Relaxed structures from a DFT study of Si on As's site next to a vacancy of As in GaAs (F-43m)

They can include metastable forms and reference structures, such as a clean host or a free molecule. Learned potentials proposed many of the starting structures, and made any amorphous part.

A periodic cell (As106Ga108Si, charge -2), relaxed in HSE06:
215
Lattice="0 0 -17.0037 17.0042 0 0 0 -17.0043 0" pbc="T T T"
Ga 8.566 -14.132 -16.959
Ga 5.633 -11.423 -16.992
Ga 11.356 -11.316 -17
Ga 14.15 -2.856 -16.999
Ga 16.944 -0.042 -16.962
As 4.147 -12.99 -15.826
As 4.34 -1.194 -15.821
As 1.396 -15.6 -15.642
As 7.125 -15.564 -15.607
As 12.755 -15.587 -15.578
As 15.577 -12.754 -15.588
As 9.971 -12.721 -15.555
As 7.054 -9.953 -15.597
As 1.429 -9.946 -15.602
As 12.769 -9.898 -15.581
As 4.25 -7.089 -15.591
As 9.891 -7.092 -15.587
As 15.615 -7.078 -15.588
As 12.737 -4.272 -15.579
As 1.449 -4.212 -15.602
As 7.076 -4.229 -15.604
As 9.936 -1.417 -15.579
As 15.535 -1.448 -15.555
Ga 2.86 -17 -14.266
Ga 5.637 -14.159 -14.259
Ga 2.864 -11.471 -14.304
Ga 5.645 -2.705 -14.303
Ga 8.504 -16.998 -14.185
Ga 0.012 -14.179 -14.202
Ga 8.493 -11.334 -14.168
Ga 14.176 -11.332 -14.165
Ga 0.027 -8.513 -14.176
Ga 5.656 -8.522 -14.177
Ga 11.327 -8.496 -14.17
Ga 8.476 -5.657 -14.174
Ga 14.182 -5.673 -14.17
Ga 2.844 -5.647 -14.182
Ga 0.011 -2.835 -14.17
Ga 11.334 -2.839 -14.16
Ga 11.356 -14.167 -14.149
Ga 14.153 -0.004 -14.148
As 4.251 -15.586 -12.795
As 9.916 -15.582 -12.752
As 15.598 -15.589 -12.761
As 1.43 -12.77 -12.78
As 7.055 -12.762 -12.787
As 4.228 -9.981 -12.816
As 15.602 -9.917 -12.751
As 1.435 -7.08 -12.759
As 7.066 -7.088 -12.757
As 12.753 -7.084 -12.752
As 4.272 -4.186 -12.817
As 1.451 -1.403 -12.793
As 7.073 -1.401 -12.776
As 12.768 -12.747 -12.732
As 9.911 -9.914 -12.748
As 9.903 -4.252 -12.748
As 15.597 -4.254 -12.749
As 12.74 -1.421 -12.731
Ga 0.031 -17.002 -11.356
Ga 5.652 -16.993 -11.351
Ga 2.847 -14.184 -11.354
Ga 8.472 -14.171 -11.353
Ga 5.657 -11.343 -11.356
Ga 2.847 -8.525 -11.359
Ga 5.654 -5.64 -11.358
Ga 2.847 -2.82 -11.353
Ga 11.319 -17.002 -11.324
Ga 14.192 -14.172 -11.327
Ga 0.027 -11.343 -11.348
Ga 11.326 -11.336 -11.328
Ga 8.488 -8.498 -11.331
Ga 14.175 -8.503 -11.336
Ga 0.015 -5.669 -11.332
Ga 11.332 -5.666 -11.336
Ga 8.474 -2.829 -11.341
Ga 14.18 -2.833 -11.331
As 1.433 -15.588 -9.918
As 7.07 -15.586 -9.92
As 12.753 -15.586 -9.92
As 4.251 -12.756 -9.924
As 9.891 -12.754 -9.924
As 15.615 -12.754 -9.913
As 1.435 -9.925 -9.915
As 7.067 -9.923 -9.921
As 12.753 -9.918 -9.918
As 4.249 -7.081 -9.916
As 9.913 -7.083 -9.918
As 15.593 -7.084 -9.919
As 12.753 -4.25 -9.919
As 1.435 -4.244 -9.922
As 7.062 -4.241 -9.909
As 4.25 -1.408 -9.914
As 9.893 -1.414 -9.913
As 15.613 -1.415 -9.932
Ga 2.844 -16.993 -8.471
Ga 14.189 -17.002 -8.516
Ga 0.03 -14.172 -8.484
Ga 5.65 -14.18 -8.488
Ga 11.316 -14.172 -8.51
Ga 2.845 -11.348 -8.481
Ga 8.475 -11.341 -8.489
Ga 14.182 -11.336 -8.508
Ga 0.016 -8.498 -8.503
Ga 5.654 -8.524 -8.474
Ga 11.331 -8.502 -8.5
Ga 8.486 -5.669 -8.503
Ga 14.175 -5.666 -8.499
Ga 2.853 -5.631 -8.465
Ga 0.024 -2.823 -8.493
Ga 5.653 -2.822 -8.464
Ga 11.324 -2.835 -8.507
Ga 8.471 -0.004 -8.482
As 4.263 -15.585 -7.051
As 9.912 -15.591 -7.082
As 15.588 -15.583 -7.086
As 7.075 -12.771 -7.062
As 12.738 -12.746 -7.105
As 9.903 -9.915 -7.086
As 15.596 -9.915 -7.089
As 1.435 -7.087 -7.079
As 7.063 -7.076 -7.075
As 12.752 -7.085 -7.085
As 9.907 -4.252 -7.086
As 15.602 -4.253 -7.088
As 1.425 -1.413 -7.062
As 12.768 -1.423 -7.107
As 1.449 -12.767 -7.049
As 4.273 -9.982 -7.021
As 4.209 -4.167 -7.002
As 7.051 -1.391 -7.047
Ga 0.004 -16.999 -5.659
Ga 14.152 -14.166 -5.689
Ga 0.011 -11.336 -5.669
Ga 11.334 -11.326 -5.673
Ga 2.846 -8.519 -5.655
Ga 8.473 -8.51 -5.662
Ga 14.18 -8.497 -5.668
Ga 0.024 -5.659 -5.657
Ga 11.323 -5.674 -5.668
Ga 5.653 -5.63 -5.657
Ga 8.479 -2.834 -5.669
Ga 14.176 -2.84 -5.673
Ga 11.354 -0.006 -5.688
Ga 2.86 -14.186 -5.585
Ga 8.504 -14.17 -5.639
Ga 5.608 -0.025 -5.552
Ga 5.643 -11.469 -5.539
Ga 2.875 -2.643 -5.474
As 12.753 -15.588 -4.259
As 15.537 -12.721 -4.283
As 12.74 -9.898 -4.255
As 12.766 -4.272 -4.257
As 9.967 -1.449 -4.284
As 15.579 -1.419 -4.254
As 1.371 -15.57 -4.219
As 7.127 -15.613 -4.231
As 9.936 -12.746 -4.249
As 1.45 -9.956 -4.238
As 7.071 -9.943 -4.234
As 4.25 -7.079 -4.243
As 9.892 -7.081 -4.248
As 15.611 -7.096 -4.249
As 1.423 -4.228 -4.245
As 7.051 -4.212 -4.226
As 4.346 -12.99 -4.025
Si 4.187 -1.182 -4.02
Ga 16.945 -14.129 -2.876
Ga 5.609 -2.716 -2.859
Ga 8.562 -0.044 -2.872
Ga 11.342 -14.174 -2.829
Ga 2.86 -11.432 -2.835
Ga 8.496 -11.36 -2.828
Ga 14.154 -11.316 -2.839
Ga 0.03 -8.522 -2.832
Ga 5.651 -8.517 -2.822
Ga 11.316 -8.494 -2.833
Ga 14.187 -5.682 -2.833
Ga 2.843 -5.64 -2.822
Ga 8.471 -5.648 -2.838
Ga 11.352 -2.855 -2.839
Ga 0.006 -2.821 -2.828
Ga 14.169 0 -2.833
Ga 2.829 -16.687 -2.534
Ga 5.781 -14.63 -2.392
As 9.929 -15.588 -1.416
As 15.578 -15.588 -1.419
As 1.388 -12.795 -1.433
As 7.115 -12.785 -1.387
As 12.755 -12.745 -1.417
As 4.25 -9.961 -1.418
As 9.911 -9.923 -1.411
As 15.595 -9.924 -1.419
As 1.432 -7.085 -1.418
As 7.07 -7.084 -1.417
As 12.752 -7.089 -1.415
As 9.916 -4.253 -1.42
As 4.262 -4.217 -1.417
As 15.589 -4.25 -1.413
As 1.377 -1.373 -1.403
As 7.135 -1.408 -1.438
As 12.753 -1.426 -1.418
Ga 2.761 -14.688 -0.538
Ga 5.788 -16.585 -0.437
Ga 11.342 -17.001 -0.002
Ga 14.168 -14.176 -0.005
Ga 0.006 -11.363 -0.008
Ga 2.846 -8.522 -0.013
Ga 8.471 -8.519 -0.001
Ga 14.192 -8.493 -0.003
Ga 5.649 -5.652 -0.01
Ga 11.318 -5.68 -0.002
Ga 0.03 -5.65 -0.002
Ga 2.858 -2.752 -0.021
Ga 8.511 -2.813 0

A periodic cell (As106Ga108Si, charge -1, net moment 1 μB), relaxed in HSE06:
215
Lattice="0 0 -17.0037 17.0042 0 0 0 -17.0043 0" pbc="T T T"
Ga 5.662 -11.344 -17.001
Ga 8.502 -8.507 -16.997
Ga 14.167 -8.508 -16.997
Ga 11.327 -5.672 -16.99
As 1.401 -15.647 -15.647
As 7.08 -15.594 -15.592
As 12.759 -15.593 -15.592
As 4.241 -12.764 -15.589
As 9.917 -12.758 -15.587
As 15.592 -12.761 -15.59
As 1.419 -9.918 -15.588
As 7.079 -9.923 -15.581
As 12.753 -9.927 -15.579
As 4.251 -7.083 -15.588
As 9.912 -7.089 -15.571
As 15.588 -7.09 -15.589
As 1.42 -4.258 -15.61
As 7.083 -4.255 -15.587
As 12.775 -4.254 -15.61
As 4.229 -1.432 -15.612
As 9.924 -1.421 -15.589
As 15.602 -1.436 -15.612
Ga 0.007 -14.199 -14.197
Ga 5.665 -14.173 -14.173
Ga 11.339 -14.175 -14.173
Ga 2.83 -11.34 -14.17
Ga 8.502 -11.337 -14.168
Ga 14.177 -11.341 -14.165
Ga 0.004 -8.5 -14.169
Ga 5.662 -8.5 -14.163
Ga 11.34 -8.503 -14.16
Ga 2.829 -5.665 -14.174
Ga 8.494 -5.668 -14.156
Ga 14.175 -5.67 -14.174
Ga 0.01 -2.848 -14.183
Ga 5.651 -2.841 -14.181
Ga 11.352 -2.841 -14.182
Ga 2.827 -0.009 -14.188
Ga 8.499 -0.006 -14.174
Ga 14.185 -0.01 -14.189
As 4.241 -15.589 -12.765
As 9.917 -15.589 -12.758
As 15.591 -15.593 -12.761
As 1.407 -12.754 -12.755
As 7.081 -12.753 -12.754
As 12.753 -12.754 -12.753
As 1.416 -7.083 -12.75
As 9.93 -4.251 -12.754
As 15.588 -4.251 -12.759
As 1.417 -1.423 -12.759
As 7.073 -1.42 -12.764
As 12.764 -1.419 -12.763
As 4.241 -9.92 -12.749
As 9.917 -9.918 -12.748
As 15.592 -9.915 -12.746
As 7.071 -7.08 -12.736
As 12.762 -7.083 -12.746
As 4.244 -4.252 -12.748
Ga 2.833 -14.165 -11.342
Ga 8.502 -14.169 -11.338
Ga 14.177 -14.168 -11.341
Ga 0.007 -11.31 -11.309
Ga 5.666 -11.331 -11.334
Ga 11.339 -11.332 -11.332
Ga 2.832 -8.498 -11.322
Ga 8.499 -8.497 -11.329
Ga 14.184 -8.494 -11.32
Ga 0.002 -5.658 -11.332
Ga 5.647 -5.667 -11.306
Ga 11.346 -5.664 -11.325
Ga 2.829 -2.835 -11.324
Ga 8.491 -2.839 -11.342
Ga 14.177 -2.835 -11.335
Ga 0.002 -0.007 -11.34
Ga 5.659 0.001 -11.342
Ga 11.34 -0.002 -11.345
As 1.413 -15.581 -9.924
As 7.079 -15.583 -9.925
As 12.754 -15.581 -9.927
As 4.241 -12.742 -9.917
As 9.918 -12.748 -9.919
As 15.59 -12.746 -9.916
As 1.4 -9.861 -9.863
As 7.078 -9.911 -9.913
As 12.757 -9.913 -9.915
As 4.213 -7.078 -9.894
As 9.92 -7.079 -9.914
As 15.599 -7.07 -9.898
As 1.416 -4.258 -9.912
As 7.073 -4.238 -9.909
As 12.767 -4.247 -9.905
As 4.262 -1.418 -9.919
As 9.912 -1.414 -9.933
As 15.59 -1.415 -9.915
Ga 2.842 -16.998 -8.52
Ga 8.504 -16.996 -8.506
Ga 14.165 -17.002 -8.507
Ga 0.002 -14.166 -8.498
Ga 5.665 -14.162 -8.505
Ga 11.342 -14.16 -8.504
Ga 2.829 -11.313 -8.494
Ga 8.501 -11.328 -8.5
Ga 14.182 -11.32 -8.495
Ga 5.658 -8.485 -8.495
Ga 11.342 -8.493 -8.496
Ga 8.486 -5.67 -8.497
Ga 14.196 -5.654 -8.471
Ga 11.322 -2.834 -8.512
Ga 17 -2.847 -8.499
Ga 0.014 -8.395 -8.387
Ga 2.827 -5.637 -8.432
Ga 5.624 -2.86 -8.449
As 4.252 -15.584 -7.086
As 9.917 -15.571 -7.09
As 15.583 -15.585 -7.09
As 1.416 -12.745 -7.082
As 7.075 -12.738 -7.083
As 12.762 -12.745 -7.084
As 4.229 -9.889 -7.073
As 9.928 -9.919 -7.082
As 15.595 -9.901 -7.068
As 7.086 -7.089 -7.069
As 12.759 -7.073 -7.076
Si 4.275 -4.321 -7.091
As 9.914 -4.251 -7.087
As 1.394 -1.395 -7.082
As 7.094 -1.413 -7.099
As 12.723 -1.4 -7.103
As 15.609 -4.234 -7.037
As 1.361 -6.903 -6.906
Ga 3.087 -2.682 -5.905
Ga 5.693 -16.996 -5.681
Ga 11.326 -16.993 -5.67
Ga 16.978 -17.002 -5.652
Ga 2.832 -14.168 -5.669
Ga 8.502 -14.153 -5.671
Ga 14.173 -14.169 -5.668
Ga 0.008 -11.322 -5.654
Ga 5.653 -11.315 -5.666
Ga 11.353 -11.324 -5.664
Ga 8.503 -8.505 -5.67
Ga 14.203 -8.461 -5.657
Ga 2.821 -8.437 -5.656
Ga 5.648 -5.651 -5.673
Ga 11.336 -5.658 -5.66
Ga 8.498 -2.832 -5.667
Ga 14.15 -2.802 -5.7
Ga 0.064 -5.3 -5.295
As 1.415 -15.59 -4.255
As 12.77 -15.603 -4.254
As 15.59 -12.75 -4.251
As 4.245 -12.749 -4.251
As 9.92 -7.088 -4.25
As 7.101 -4.265 -4.251
As 12.765 -4.251 -4.253
As 15.612 -1.473 -4.262
As 9.921 -1.416 -4.252
As 7.092 -15.578 -4.248
As 9.933 -12.751 -4.249
As 1.419 -9.898 -4.246
As 7.086 -9.92 -4.246
As 12.773 -9.898 -4.247
As 4.261 -7.072 -4.23
As 15.615 -7.033 -4.223
As 4.268 -1.398 -4.225
Ga 0.074 -3.258 -3.25
Ga 2.751 -5.581 -2.943
Ga 0.002 -14.173 -2.838
Ga 5.649 -14.182 -2.835
Ga 11.35 -14.181 -2.839
Ga 2.827 -11.327 -2.835
Ga 8.495 -11.348 -2.835
Ga 14.175 -11.333 -2.832
Ga 0 -8.486 -2.817
Ga 5.662 -8.499 -2.827
Ga 11.324 -8.512 -2.831
Ga 8.508 -5.669 -2.828
Ga 14.143 -5.7 -2.802
Ga 5.684 -2.861 -2.833
Ga 11.34 -2.844 -2.843
Ga 2.79 -0.036 -2.825
Ga 8.505 -0.005 -2.833
Ga 14.197 -0.036 -2.849
As 1.359 -1.619 -1.616
As 15.622 -4.278 -1.478
As 4.228 -15.611 -1.425
As 9.925 -15.591 -1.419
As 15.599 -15.611 -1.434
As 1.416 -12.755 -1.418
As 7.074 -12.766 -1.417
As 12.763 -12.761 -1.419
As 4.252 -9.924 -1.412
As 9.912 -9.934 -1.413
As 15.588 -9.918 -1.412
As 1.436 -7.069 -1.435
As 7.091 -7.091 -1.413
As 12.723 -7.105 -1.397
As 4.245 -4.271 -1.444
As 9.924 -4.252 -1.412
As 7.085 -1.42 -1.418
As 12.761 -1.427 -1.428
Ga 2.821 -2.844 -0.061
Ga 0.02 -0.116 -0.115
Ga 2.827 -14.186 -0.005
Ga 8.501 -14.178 -0.003
Ga 14.185 -14.187 -0.007
Ga 0.003 -11.336 0.001
Ga 11.34 -11.345 0.001
Ga 2.835 -8.494 -0.008
Ga -0.001 -5.686 -0.019
Ga 5.665 -5.671 -0.011
Ga 8.502 -2.838 0.001
Ga 14.208 -2.848 -0.046
Ga 5.658 -0.01 -0.004
Ga 11.345 -0.009 -0.006

A periodic cell (As106Ga108Si, charge +2), relaxed in HSE06:
215
Lattice="0 0 -17.0037 17.0042 0 0 0 -17.0043 0" pbc="T T T"
Ga 11.329 -16.996 -16.994
Ga 16.988 -16.968 -16.968
Ga 2.839 -14.164 -16.997
Ga 8.504 -14.171 -16.998
Ga 14.162 -14.164 -16.995
Ga 0 -11.341 -16.999
Ga 5.68 -11.346 -16.991
Ga 11.335 -11.337 -17
Ga 2.856 -8.54 -16.966
Ga 8.509 -8.51 -16.995
Ga 5.706 -5.685 -16.971
Ga 11.332 -5.669 -16.999
Ga 2.827 -2.851 -16.952
Ga 8.506 -2.832 -17.001
Ga 14.135 -2.815 -16.968
Ga 0.017 -5.657 -16.949
As 1.426 -15.576 -15.575
As 7.086 -15.589 -15.586
As 12.75 -15.584 -15.585
As 4.256 -12.756 -15.583
As 9.92 -12.753 -15.586
As 15.585 -12.752 -15.585
As 1.411 -9.931 -15.575
As 7.09 -9.921 -15.583
As 12.754 -9.918 -15.588
As 4.257 -7.087 -15.578
As 9.921 -7.087 -15.585
As 15.584 -7.089 -15.584
As 12.742 -4.258 -15.575
As 7.097 -4.244 -15.574
As 4.257 -1.415 -15.583
As 9.917 -1.415 -15.585
As 15.585 -1.413 -15.579
As 1.42 -4.251 -15.548
Ga 14.161 -16.996 -14.163
Ga 5.673 -14.171 -14.167
Ga 11.333 -14.168 -14.166
Ga 16.999 -14.165 -14.164
Ga 2.843 -11.345 -14.164
Ga 8.506 -11.339 -14.165
Ga 14.167 -11.337 -14.169
Ga 0.002 -8.504 -14.163
Ga 5.68 -8.51 -14.16
Ga 11.335 -8.506 -14.168
Ga 8.508 -5.675 -14.161
Ga 14.166 -5.669 -14.165
Ga 5.671 -2.836 -14.158
Ga 11.328 -2.829 -14.161
Ga 2.837 0.001 -14.162
Ga 8.501 0.001 -14.165
Ga 2.85 -5.678 -14.144
Ga 16.995 -2.822 -14.148
As 4.255 -15.585 -12.755
As 9.918 -15.587 -12.753
As 15.584 -15.585 -12.753
As 1.418 -12.754 -12.755
As 7.087 -12.754 -12.753
As 12.751 -12.752 -12.754
As 4.255 -9.925 -12.756
As 9.919 -9.92 -12.753
As 15.585 -9.92 -12.756
As 1.417 -7.092 -12.75
As 12.751 -7.087 -12.755
As 15.578 -4.251 -12.755
As 9.916 -4.25 -12.75
As 7.086 -1.415 -12.751
As 12.75 -1.414 -12.752
As 7.086 -7.084 -12.748
As 4.258 -4.251 -12.743
As 1.42 -1.412 -12.75
Ga 16.997 -5.671 -11.351
Ga 0 -16.999 -11.341
Ga 5.669 -17.001 -11.336
Ga 2.841 -14.165 -11.342
Ga 8.503 -14.17 -11.336
Ga 14.165 -14.17 -11.338
Ga 5.675 -11.336 -11.336
Ga 11.333 -11.339 -11.339
Ga 17 -11.343 -11.344
Ga 2.844 -8.509 -11.342
Ga 8.503 -8.505 -11.335
Ga 14.162 -8.509 -11.342
Ga 5.674 -5.671 -11.322
Ga 11.328 -5.675 -11.341
Ga 2.844 -2.823 -11.336
Ga 8.496 -2.838 -11.33
Ga 14.167 -2.83 -11.34
Ga 11.332 0.001 -11.335
As 1.411 -15.575 -9.931
As 7.087 -15.586 -9.922
As 12.751 -15.587 -9.921
As 4.255 -12.752 -9.922
As 9.918 -12.753 -9.922
As 15.583 -12.753 -9.925
As 1.425 -9.934 -9.935
As 7.084 -9.917 -9.918
As 12.749 -9.92 -9.924
As 4.24 -7.092 -9.925
As 9.914 -7.083 -9.92
As 15.585 -7.089 -9.929
As 1.418 -4.264 -9.95
As 7.077 -4.24 -9.911
As 12.74 -4.242 -9.931
As 4.265 -1.416 -9.92
As 9.915 -1.415 -9.921
As 15.586 -1.413 -9.923
Ga 0.036 -2.83 -8.553
Ga 2.85 -16.979 -8.539
Ga 8.503 -17 -8.504
Ga 14.169 -17.002 -8.508
Ga -0.001 -14.164 -8.511
Ga 5.676 -14.167 -8.509
Ga 11.334 -14.17 -8.507
Ga 2.84 -11.339 -8.506
Ga 8.503 -11.336 -8.508
Ga 14.158 -11.344 -8.513
Ga 5.673 -8.489 -8.506
Ga 11.327 -8.508 -8.513
Ga 16.986 -8.544 -8.537
Ga 8.489 -5.671 -8.506
Ga 14.138 -5.683 -8.54
Ga 2.869 -5.616 -8.519
Ga 5.631 -2.862 -8.463
Ga 11.324 -2.834 -8.505
As 4.256 -15.583 -7.09
As 9.92 -15.583 -7.089
As 15.578 -15.576 -7.093
As 1.418 -12.753 -7.093
As 7.088 -12.751 -7.089
As 12.748 -12.754 -7.09
As 4.257 -9.918 -7.091
As 9.922 -9.923 -7.088
As 15.579 -9.932 -7.091
As 1.461 -7.127 -7.14
As 7.09 -7.091 -7.074
As 12.745 -7.085 -7.09
Si 4.266 -4.322 -7.102
As 9.909 -4.25 -7.092
As 15.566 -4.207 -7.12
As 1.39 -1.38 -7.097
As 7.087 -1.415 -7.099
As 12.748 -1.412 -7.092
Ga 16.705 -5.99 -5.996
Ga 3.153 -2.599 -5.987
Ga 5.706 -16.978 -5.683
Ga 11.328 -17.001 -5.671
Ga 0.016 -16.944 -5.673
Ga 2.849 -14.155 -5.682
Ga 8.509 -14.164 -5.674
Ga 14.164 -14.162 -5.672
Ga 16.994 -11.355 -5.68
Ga 5.673 -11.338 -5.672
Ga 11.331 -11.342 -5.676
Ga 2.823 -8.548 -5.656
Ga 8.508 -8.507 -5.677
Ga 14.134 -8.538 -5.688
Ga 11.311 -5.676 -5.683
Ga 5.686 -5.613 -5.702
Ga 8.503 -2.822 -5.677
Ga 14.118 -2.848 -5.662
As 12.74 -15.574 -4.261
As 1.416 -15.55 -4.252
As 4.26 -12.753 -4.252
As 9.921 -12.753 -4.251
As 15.58 -12.753 -4.252
As 1.42 -9.958 -4.252
As 7.102 -9.934 -4.258
As 4.307 -7.126 -4.295
As 9.917 -7.091 -4.251
As 7.117 -4.263 -4.252
As 12.716 -4.25 -4.254
As 9.917 -1.411 -4.254
As 15.556 -1.379 -4.299
As 7.097 -15.575 -4.245
As 12.742 -9.93 -4.244
As 15.561 -7.114 -4.215
As 4.264 -1.38 -4.225
Ga 2.837 -16.945 -2.851
Ga 5.719 -2.832 -2.87
Ga 8.507 -17 -2.833
Ga 14.134 -16.967 -2.819
Ga 5.676 -14.165 -2.832
Ga 11.331 -14.165 -2.828
Ga 16.996 -14.151 -2.826
Ga 2.848 -11.356 -2.823
Ga 8.51 -11.343 -2.828
Ga 14.167 -11.341 -2.833
Ga 0.015 -8.559 -2.847
Ga 5.704 -8.545 -2.815
Ga 11.33 -8.504 -2.834
Ga 8.518 -5.671 -2.826
Ga 14.116 -5.656 -2.85
Ga 11.315 -2.822 -2.825
Ga 3.162 -5.991 -2.535
Ga 16.695 -2.514 -2.527
As 4.257 -15.578 -1.409
As 9.919 -15.585 -1.415
As 15.585 -15.578 -1.415
As 1.418 -12.754 -1.409
As 7.09 -12.754 -1.413
As 12.752 -12.751 -1.415
As 4.258 -9.933 -1.409
As 9.922 -9.92 -1.415
As 15.584 -9.923 -1.413
As 1.382 -7.116 -1.388
As 7.096 -7.09 -1.415
As 12.75 -7.088 -1.414
As 9.922 -4.251 -1.408
As 15.56 -4.29 -1.389
As 4.287 -4.209 -1.396
As 1.464 -1.382 -1.387
As 7.088 -1.414 -1.416
As 12.745 -1.413 -1.415
Ga 14.169 -8.504 0.002
Ga 5.673 0.001 0.001
